formula; space group; system; theory; remark; D(E) averaged from about 0.2 eV below to about 0.2 eV above EF [states/eV per atom]
Sc5SbSe5; -; film, in (100) orientation,, about 12 Å thick, orientation given in the ordered crystal's axes, with indium in place of the outermost scandium; optB88-vdW; -; 0.188
ZrIn2(001); I41/amd; d_slab = 6.8 Å; MVS; doubtful; 0.456
Mg3Ge2(100); P43212; d_slab = 5.3 Å; LDA; doubtful; 0.312
SrMgAg5; I-4m2; -; HSE06; -; 0.338
Ti5WCo4; P4/mmm; (110) surface, 6.4 Å film; r2SCAN+rVV10; -; 0.848
Zr3CoGe2(001); Pnma; d_slab = 5.2 Å; r2SCAN+rVV10; -; 0.761
La3Rh4Ga2(010); C2/m; d_slab = 8.4 Å; SOGGA; -; 0.710
Zr2TiN(010); Immm; d_slab = 4.1 Å; r2SCAN+SOC; -; 0.651
Al(001); P4132; d_slab = 8.7 Å; PBEsol; -; 0.395
Pt2Pd3Cu(110); P4/mmm; d_slab = 7.8 Å; HSE06; -; 0.659
HfIr5Al4; P4/mmm; (110) surface, 6.3 Å film; r²SCAN; -; 0.557
GaAlAsSb(010); Cm; d_slab = 8.0 Å; HSE06; -; 0.410